First-principles data

MS2 predicts that A15 Nb₃Ge (biaxially strained by -1% in the (111) plane) (remark: doubtful: the cells may differ in a second way, such as a distortion that only some of them made, so their differences needn't come from the stated change) has a DOS near EF (about ±0.2 eV) of 1.291 states/eV per atom.